Simulation summary

formula & symmetry & system & theory & remark & result \\
\hline
GaAs (F-43m) with Zn on 1.56% of the Ga sites (3.4×10²⁰ cm⁻³) & - & periodic array of neutral dopants, at the undoped r2SCAN lattice & DFT-r2SCAN & the same calculation in HSE06 missed its lab check & change from spin-orbit coupling in the optical effective mass (undoped host with as many holes in rigid bands) 23 % \\
tetragonal MoBe$_{12}$ & I4/mmm & r2SCAN structure & r2SCAN + spin-orbit coupling + Boltzmann transport with a constant mean free path & the same calculation in r2SCAN missed its lab check; the mean Hall coefficient's sign depends on the scattering that is assumed & ordinary weak-field Hall coefficient at 295 K (negative if electron-like) (field along a) -1.03 ×10⁻¹⁰ m³/C; ordinary weak-field Hall coefficient at 295 K (negative if electron-like) (field along c) 0.846 ×10⁻¹⁰ m³/C; ordinary weak-field Hall coefficient at 295 K (negative if electron-like) (averaged over directions) -0.408 ×10⁻¹⁰ m³/C \\
TiAl & P4/mmm & F trapped at a vacancy of Ti & PBEsol on rescaled r2SCAN geometries & not checked against measurements; run without spin, though r2SCAN would give the crystal moments & log10 of the vacancies per host atom needed to trap half of the F (100 °C) -16.6; log10 of the vacancies per host atom needed to trap half of the F (400 °C) -9.7; log10 of the vacancies per host atom needed to trap half of the F (800 °C) -6.5 \\
hydrogen interstitial in an molybdenum(110)/amorphous Al$_{2}$O$_{3}$/molybdenum(110) stack & - & 9.0 Å from the electrode's outer plane at interface 2, in the amorphous Al2O3, 8.9×10¹³ per cm² & DFT-HSE06 & one site in one model; a lone defect's would differ; only one void was searched; not checked against measurements & formation energy at the electrode's Fermi level (against H2 molecules) 0.20 eV \\
an isolated pair of neutral Cr and Se atoms & - & lowest electronic state found & scalar-relativistic r2SCAN & - & energy of the next electron configuration found above the lowest (1.8 Å apart) 0.87 eV \\
reaction Ru(acac)3(g) + 3/2 H2(g) → Ru(s) + 6 C2H4(g) + 3 CO2(g) & - & acac: acetylacetonate & optB88-vdW//rev-vdW-DF2 & this method missed its lab check, putting depositions too far uphill & electronic reaction energy 3.09 eV; reaction free energy with each gas at 1 bar (200 °C) -2.18 eV; reaction free energy with each gas at 1 bar (300 °C) -3.22 eV; reaction free energy with each gas at 1 bar (400 °C) -4.24 eV \\
gas-phase reaction BH2N(CH3)2 → BH2N(CH2)(CH3) + H & - & - & a collision-limit estimate on r2SCAN-D4//PBE0-D3(BJ) with Lindemann falloff & not checked against measurements & log10 of an upper bound on the rate constant in s⁻¹ (300 °C, in 100 Pa of N2) -16.3 \\
the gas-phase dissociative ionization e⁻ + c-C3F6O → C2F3O⁺ (SMILES F[C]1OC1(F)F) (rearranged) + CF3 + 2 e⁻ & - & parent molecule: hexafluoropropylene oxide & B2GP-PLYP-D3(BJ)//ωB97X-D3(BJ) & this method's mean absolute error is over its lab check's limit & thermochemical threshold energy at 0 K 11.90 eV \\